Computed values

At the G0W0@ωB97X-D3(BJ)//ωB97X-D3(BJ) level, gaseous NiF(iPr-amd) (name: (N,N'-diisopropylacetamidinato)fluoronickel) (remark: not checked against measurements) shows a binding energy of occupied level 25 (counted from the highest, with levels of like energy grouped) of 13.8 eV, a binding energy of occupied level 26 (counted from the highest, with levels of like energy grouped) of 13.9 eV, a binding energy of occupied level 27 (counted from the highest, with levels of like energy grouped) of 14.2 eV, a binding energy of occupied level 28 (counted from the highest, with levels of like energy grouped) of 14.3 eV, a binding energy of occupied level 29 (counted from the highest, with levels of like energy grouped) of 14.5 eV and a binding energy of occupied level 30 (counted from the highest, with levels of like energy grouped) of 14.6 eV. At the PBEsol on r²SCAN geometries level, a K substitutional on Si (K_{Si}) in RhSi (rhodium silicide) (Pnma, orthorhombic) (remark: not checked against measurements) shows a solution energy (against bulk K and bulk Si) of 5.81 eV. According to r2SCAN, Sb substituting for Si at the coincidence interface of Si-terminated NiSi2(111) with Si-terminated 3C-SiC(111) (most stable site, one solute atom per 1.13 nm², matched at 9:13 surface cells, rotated by 13.9°, SiC strained by 2.9% and 2.9%) (remark: an idealized interface, with no sites tried inside the SiC) has a shortest Sb-Ni distance from the solute of 2.43 Å, a shortest Sb-Si distance from the solute of 2.47 Å, a shortest Sb-C distance from the solute of 3.27 Å, a Bader charge of the Sb solute of -0.06 e, a Hirshfeld magnetic moment of the Sb solute of 0.00 μB and a Voronoi volume of the Sb solute of 17.8 Å³. According to HSE06 on r²SCAN geometries, an O atom (bonded to 3 In and 1 Ga at 1.92 to 2.49 Å) in amorphous ternary oxide containing indium and gallium in a mole ratio of 1 to 1 (sample 6, generated by quenching, no defect introduced) (remark: such values missed their lab check; a learned potential made the glass; the sign means little, as η is near 1) has a quadrupole coupling C_Q of ¹⁷O of 2.80 MHz. According to HSE06//r²SCAN+rVV10, one Al adatom on 4H-polytype SiC(0001) with every top Si capped by one H (remark: the same calculation in r2SCAN+rVV10 missed its lab check on barriers) has a hopping diffusion barrier in the easiest direction of 0.009 eV. According to r2SCAN, a Ga substitutional on Al (Ga_{Al}) in Al3Ni2 (P-3m1, trigonal) (energetically preferred site among the inequivalent ones) (remark: not checked against measurements) has a solution energy (against bulk Ga and bulk Al) of 0.30 eV. According to r²SCAN+rVV10, wz-GaN with a cation-site Cr concentration of 8.33% (cell and ions relaxed to zero stress, single Ga44Cr4N48 SQS cell) has a density of 6.016 g/cm³. According to transition-state theory on PBEsol with r²SCAN+rVV10's prefactor, one W atom adsorbed on the Au(111) slab with an applied equibiaxial tensile strain of 1.5% (remark: not checked against measurements; the adatom is metastable, as it's lower once it enters or rearranges the surface) has a rate per path of hopping in the easiest direction (25 °C) of 1.1e+10 s⁻¹, a rate per path of hopping in the easiest direction (100 °C) of 3.2e+10 s⁻¹ and a rate per path of hopping in the easiest direction (250 °C) of 1.1e+11 s⁻¹. At the HSE06 level, an O–Sn defect pair (O_{C}–Sn_{C}) in C (carbon) (Fd-3m, cubic) (charge +1, spin 1/2, about Cs symmetry, nucleus: C with 4 C at 1.53 to 1.54 Å, 3.7 Å from the atom with the most spin, mean of 2 alike) shows an isotropic ¹³C hyperfine coupling a of 11.0 MHz, an axial ¹³C hyperfine coupling b (A∥ = a + 2b) of 1.58 MHz, a net spin on the atom (in its Voronoi cell) of 0.011 electrons, a net s spin on the atom (in its PAW sphere) of 0.002 electrons and a net p spin on the atom (in its PAW sphere) of 0.006 electrons. According to r²SCAN molecular dynamics, one impact of a neutral 25 eV Ar atom on fluorinated monoclinic HfO2(-111) with 18.3 F per nm², after 4.6 exchanges per nm² of O for 2 F (0 K slab, normal-incidence trajectory whose line lies 0.85 Å from F 2.1 Å under the top and 1.61 Å from Hf 2.9 Å under the top) (remark: not checked against measurements; one trajectory, not a mean) has an exit angle of the reflected Ar (from the normal) of 22 degrees and a scattering angle of the reflected Ar (from its incident direction) of 158 degrees. At the CCSD(T)//ωB97X-D3(BJ) level, the gas-phase dissociative ionization e⁻ + Co(CO)(NO)(NCMe) → Co(NO)(NCMe)⁺ (rearranged) + CO + 2 e⁻ (NCMe: acetonitrile) (remark: not checked against measurements; some of this molecule's thresholds have a large triples correction; a ground state's spin is unsure) shows a thermochemical threshold energy at 0 K of 7.38 eV. At the HSE06 level, F on O's site next to N on O's site in ZrSiO4 (I41/amd) (charge +1, spin 1/2, about Cs symmetry, nucleus: Zr with 6 O at 2.07 to 2.25 Å, 1 N at 2.22 Å and 1 F at 2.61 Å, 2.22 Å from the atom with the most spin) (remark: the isotropic part is numerically unsure by about 3 MHz; the isotropic part lacks core polarization) shows a principal ⁹¹Zr hyperfine value (smallest in size) of 12.6 MHz, a principal ⁹¹Zr hyperfine value (middle in size) of 14.1 MHz and a principal ⁹¹Zr hyperfine value (largest in size) of 16.5 MHz. According to RPBE, an Os adatom on Cu(110) (remark: the same calculation in r2SCAN+rVV10 missed its lab check on barriers; the adatom is metastable, as it's lower once it enters or rearranges the surface) has a barrier for exchange with a surface atom of 0.212 eV. According to PBEsol on HSE06 geometries, a F–Zr defect pair (F_{O}–Zr_{Y}) in cubic yttrium(III) oxide (Ia-3, cubic) (q = -1, S = 1/2, 6-fold coordinated Y site with a mean O–Y distance of 2.28 Å, approximate C1 symmetry) has a net spin on all the F atoms of 0.01 electrons, a net spin on all the O atoms of 0.37 electrons, a net spin on all the Y atoms of 0.61 electrons and a net spin on all the Zr atoms of 0.01 electrons. According to r2SCAN, K on Zr's site in HfZrO4 (P21) (an ordered alloy) (remark: this charge state isn't settled) has a distance from the K atom to its nearest neighbour, O (charge +3) of 2.34 Å and a displacement of the K atom from the lattice site (charge +3) of 0.77 Å. At the r²SCAN+rVV10 with HSE06 band edges level, the Ti interstitial (Ti_{i}) in BiSbTe3 (P2/m, monoclinic) (alloy with an ordered atomic arrangement) (remark: an unsure finite-size correction; a lower state may be missing; this method missed its lab check on levels) shows a zero phonon line (electron capture at charge +3) of 0.30 eV, a relaxation energy (electron capture at charge +3) of 0.01 eV and an emission width at 300 K (electron capture at charge +3) of 0.05 eV. At the r2SCAN level, substitutional gallium (Ga_Al) near the interface in an amorphous Al2O3-on-InGaZnO4 stack, both layers amorphous (4.9 Å into the amorphous Al2O3 from interface 2, at a site bonded to 5 O, Fermi level at the VBM of amorphous InGaZnO4, against α-Ga and fcc Al) (remark: one site in one model; not checked against measurements) shows a formation energy (charge 0) of 3.03 eV. At the r²SCAN+rVV10 level, a single adatom of Ta at a step of type A (square microfacet) on Pt(111) (remark: this method missed its lab check on barriers; the adatom is metastable, as it's lower once it enters or rearranges the surface; the program warned about an electronic state; the slab's magnetism may be an artefact) shows a hopping barrier along the step's foot of 1.014 eV, a barrier for descending the step by a hop, from its upper edge of 1.367 eV and a barrier for descending the step by exchange, from its upper edge of 0.005 eV. According to r²SCAN+rVV10//rev-vdW-DF2, the reaction SiH3Cl* → SiH2Cl* + H* on Si-terminated NbSi2(10-12) precovered with 3.9 N(CH3)2 per nm² (1.53 nm² cell) (remark: the same calculation in rev-vdW-DF2 missed its lab check on clean surfaces' barriers; an adsorbed state may be short-lived; the layer rearranges into a higher form than its reference, and a lower one may exist) has an activation barrier from the adsorbed reactant of 0.18 eV. At the rev-vdW-DF2 level, the band of the Si-N stretch of N bonded to two C and Si (mixed with the symmetric N-C stretch of CH3 bonded to N; one mode per cell) at the reacting site after the step SiMe3(NMe2) → SiMe3* + NMe2* on bare β-Si3N4(0001) (1.5 nm² cell) (remark: such values missed their lab check in r2SCAN+rVV10; the product may have lower forms) shows a harmonic wavenumber of 697 cm-1. At the r2SCAN level, F-43m GaSb containing 5.5×10²⁰ cm⁻³ of Ge_Sb defects (3.12% of Sb sites) (periodically repeated neutral impurities, r2SCAN+rVV10 lattice of the pure host) shows a mean linear lattice strain if the cell were freed of -0.240 % and a linear lattice strain per dopant density of -4.37 Å³. At the harmonic transition-state theory on rev-vdW-DF2 level, CH3OH(ads) → CH3O(ads) + H(ads) on Ru(0001) at a C2H5 precoverage of 5.9 nm⁻² (lateral cell area: 1.02 nm²) (remark: this method missed its lab check on clean surfaces' barriers) shows a log10 of the forward rate constant in s⁻¹ (200 °C) of 4.5, a log10 of the forward rate constant in s⁻¹ (300 °C) of 5.7, a log10 of the forward rate constant in s⁻¹ (400 °C) of 6.6, a log10 of the backward rate constant in s⁻¹ (300 °C, per site at unit coverages) of 4.4 and a log10 of the reaction probability per collision from the gas (300 °C, if the layer doesn't block it) of -7.2. According to r2SCAN, an O atom (bonded to 2 In and 2 Zn; 3.56 Å from the defect) at an O vacancy (charge 0; the missing O was bonded to 3 In and 1 Zn; nearest metals Zn at 1.7 Å, In at 2.0 Å, In at 2.2 Å, In at 2.8 Å and Zn at 3.0 Å) in amorphous In-Ga-Zn-O (In:Ga:Zn = 5:1:3) (remark: not checked against measurements; a learned potential made the glass; it may ionize in a larger cell; with the core hole its sign may differ) has an initial-state O 1s binding-energy shift (relative to its element's mean in the defect-free film) of 0.03 eV and an initial-state O 1s binding-energy shift (relative to the same atom without the defect) of -0.10 eV. According to DD-PBE0 on HSE06 geometries, Hf on Si's site next to interstitial Li in alpha-quartz SiO2 (P3221) (charge 0, spin 1/2, about C2 symmetry, nucleus: Si with 4 O at 1.60 to 1.63 Å, 3.17 Å from the atom with the most spin, mean of 2 alike) (remark: this charge is never the stable one; the isotropic part lacks core polarization) has an isotropic ²⁹Si hyperfine coupling a of 1.00 MHz and an axial ²⁹Si hyperfine coupling b (A∥ = a + 2b) of 0.23 MHz.